Computed values

r2SCAN, for the best-conducting or the mean polarisation run on rhombohedral Zn17Na2 (R-3m, no. 166) finished: lowest plasmon energy for the most conductive or the average polarisation = 11.56 eV
r2SCAN run on trigonal V2CH (P-3m1, no. 164), (01-13) face finished: surface energy σ = 2.38 J m⁻²